WMoTe4 in P-6m2, +4.5% biaxial strain in the (0001) plane, other dimensions held | GLLB-SC | harmonic average of the effective mass of holes over crystal directions 1.180 m_e
hexagonal CsLuMn<sub>2</sub>O<sub>6</sub> in P-6m2, hexagonal, under an applied pressure of 6 GPa | PBE | volumetric change -6.208 %
Mg2Cd2HgSe5 in P3m1 | PET-OMat-S (machine-learned potential) | volume per atom 29 A^3/atom
tetragonal Na<sub>5</sub>PF<sub>2</sub> in P4/mmm, tetragonal, under an applied pressure of 6 GPa | r²SCAN+D3(BJ) (remark: doubtful) | DOS near E<sub>F</sub> (about ±0.2 eV) 0.066 states/eV per atom
monoclinic ordered AlP<sub>0.25</sub>As<sub>0.75</sub> in Pc, monoclinic | r²SCAN+rVV10 | volume per atom 22 A^3/atom
orthorhombic ordered Sn<sub>0.25</sub>Ge<sub>0.5</sub>Si<sub>0.25</sub>O<sub>2</sub> in Imm2, orthorhombic, under an applied pressure of 12 GPa | r2SCAN | maximum first-shell Si–neighbour separation r<sub>max</sub> 1.827 Å | volumetric change -4.285 %
Ga6Te3Se2S, sheet, +3% biaxial strain in its plane | LDA (remark: doubtful) | EA 4.6 eV
orthorhombic ordered PbS<sub>0.5</sub>Se<sub>0.25</sub>Te<sub>0.25</sub> in Cmmm, orthorhombic | PBEsol | unit-cell parameter a 8.629 Å | lattice parameter b 12.21 Å | c-axis length 4.311 Å | crystal density 8.040 g/cc | average nearest-neighbor distance 3.018 Å | shortest bond length from Se to its first coordination sphere 2.983 Å
Nb2VCo9 in P63mc | PBE | volume per atom 12 A^3/atom
WMo in Pmm2, +1.2% uniaxial strain along [010] | EAM (force field) | volume per atom 16 A^3/atom
VAl in P4/mmm | r2SCAN | calculated bandgap energy 0.0 eV
orthorhombic HfSnO<sub>4</sub> in Cmmm, orthorhombic | LDA | calculated bandgap energy 2.2 eV
NaBiO2 in R-3m | MACE-MPA-0 (machine-learned potential) | arithmetic mean of the Voigt and Reuss shear moduli 30.95 GPa | VRH-averaged elastic modulus E 79.37 GPa | c<sub>11</sub> 134.2 GPa | c<sub>12</sub> 53.55 GPa | c<sub>13</sub> 28.48 GPa | c<sub>33</sub> 82.36 GPa
CoBrCl, 2D sheet | r2SCAN (remark: without LO-TO splitting) | top zone-centre optical mode 249 cm⁻¹
trigonal MgGeN<sub>2</sub> in P3m1, trigonal, ε<sub>biax</sub> = -1% in the (0001) plane | LDA | strain energy E<sub>s</sub> 2.418 meV atom⁻¹ | average in-plane stress (tensile positive) -3.445 GPa
hexagonal MoVS<sub>4</sub> in P-6m2, hexagonal, ε<sub>biax</sub> = -3.6% in the (0001) plane | r2SCAN | DOS near E<sub>F</sub> (about ±0.2 eV) 0.119 states/eV per atom | spin polarization around the Fermi energy -32.01 % | maximum local spin moment 0.870 Bohr magnetons